First-principles data

HISS gives interstitial H near the interface of amorphous Al2O3 on amorphous SiO2 (4.7 Å into the amorphous SiO2 from interface 1, bonded to 1 O at charge +1, bonded to 1 Si at charge -1) (remark: one site in one model; a metastable level in HSE06; the H stays a proton, with its electrons on the stack's own atoms; not converged with the cell's size; the same calculation in HSE06 missed its lab check) an ε(0/-1) − E_VBM, a-Al2O3 of 4.18 eV.